First-principles data

bilayer of α-In2Se3-type Ga2Te3 (fourfold side up) on α-In2Se3-type Ga2Te3 (fourfold side down) with its upper layer shifted 5/6 of the cell's long diagonal from AbBcA AbCcA stacking, sites lettered from the bottom, anions in capitals, AbBcA BcAaB is at 1/3
functional: r2SCAN+rVV10
remark: not checked against measurements; a layer's own planes slip at some shifts, so it may keep its form only by symmetry
energy relative to AbBcA BcAaB stacking: 44.68 meV per unit cell
interlayer spacing between the facing atomic planes: 3.566 Å